Calculated properties

At the LDA level, a bilayer of GaSe-type Ga2SSe (S-Ga-Ga-Se from the bottom) on H-MoTe2 sliding from AbA BccB to AbA CaaC stacking (sites lettered from the bottom, anions in capitals, strained to a common lattice) (remark: not checked against measurements) shows a lattice constant of 3.539 Å, a change in the electrostatic potential step (vacuum above minus below) of 88.9 mV, a switchable 2D polarization (half the magnitude of the change in the vertical dipole per area) of 0.394 pC/m, a sliding barrier (out of AbA BccB stacking) of 26.89 meV per unit cell, a sliding barrier per area (out of AbA BccB stacking) of 2.479 meV/Å² and a sliding barrier (out of AbA CaaC stacking) of 9.89 meV per unit cell.